formula	space group	case	functional	remark	total (electronic + ionic) dielectric constant	experimental value
NaHF₂	R-3m	-	DFT (PBEsol)	-	4.8	-
Mg₂GeO₄	Imma	-	r2SCAN meta-GGA	-	8.1	-
ordered Cs₀.₅K₀.₅Se₀.₅S₀.₅	P3m1	-	DFT (PBEsol)	-	6.3	-
BeCd₃Te₄	Cm	-	DFT (PBEsol)	doubtful	11.4	-
K₃H₂F	P-3m1	-	DFT (PBEsol)	-	7.0	-
Na₂La₄Ta₂S₁₁O	P1	pressurized to 1.5 GPa	r2SCAN meta-GGA	-	25.6	-
InGaAlBAs4	I-4	-	DFT (PBEsol)	doubtful	15.0	-
Li₆TePo₂	Immm	-	DFT (PBEsol)	-	9.0	-
NaBiSeTe	R3m	-	DFT (PBEsol)	-	37.3	-
NaCaP	F-43m	-	DFT (PBEsol)	-	10.2	-
YAP (YAlO₃)	-	(001) biaxial strain, ε = -2.4%	r2SCAN meta-GGA	-	16.4	unstrained YAlO3 (Pnma): static permittivity = 15.7 (at 10 GHz)
CsMg₄PAs₂	P4/mmm	-	DFT (PBEsol)	doubtful	14.1	-
Zn2SnSe4	I-4	-	r2SCAN meta-GGA	doubtful	10.4	-
ordered Sr₁.₅Ca₀.₅SnO₄	Pm	-	r2SCAN meta-GGA	-	11.8	-
orthorhombic SrZrO₃	Pnma	-	r2SCAN meta-GGA	-	35.5	static permittivity = 30 (ceramic, at 11 GHz)
BeCdSeTe	Cc	-	r2SCAN meta-GGA	-	10.0	-
Ca₂PtH₄	I4/mmm	-	r2SCAN meta-GGA	doubtful	22.2	-
SiC₂N₄	Pn-3m	pressurized to 3 GPa	r²SCAN+D4	-	4.5	-
ordered Mg₀.₂Zn₀.₈S	I-4	using the MgZn₄Se₅ cell parameters	DFT (PBEsol)	-	11.0	-
KCa₂InBr₆	R3	-	DFT (PBEsol)	-	9.3	-
LaSeF	P-6m2	-	DFT (PBEsol)	doubtful	17.7	-
γ-Ca2SiO4	Pnma	-	DFT (PBEsol)	-	8.2	-
SrLa₂SnO₆	R-3	[11-20] axis strained uniaxially by -3%	DFT (PBEsol)	-	19.9	-
CsKOsO₄	I-4	using the CsRbOsO₄ cell parameters	r2SCAN meta-GGA	-	5.0	-